DFT-LDA predicts that GeSi$_{2}$O$_{6}$ (C222) (under 6 GPa pressure) has an atomic volume of 13.4 Å³/atom.